PdTe2 (P-3m1), neutral B interstitial, 27-atom cell by r2SCAN meta-GGA → density of states within about 0.4 eV of the Fermi level 0.480 states/eV per atom
rock-salt BiY, neutral point defect H_{i}, 32-site supercell by r²SCAN+SOC → density of states within about 0.4 eV of the Fermi level 0.166 states/eV per atom
AlRuMnTa (#216) by DFT-LDA (remark: doubtful) → density of states within about 0.4 eV of the Fermi level 0.811 states/eV per atom, spin polarisation near the Fermi level -43.54 %
WSiC2 (#156), point defect B_{Si} (site 1 of 3), dopant: B, 16.7% by rev-vdW-DF2 → density of states within about 0.4 eV of the Fermi level 0.335 states/eV per atom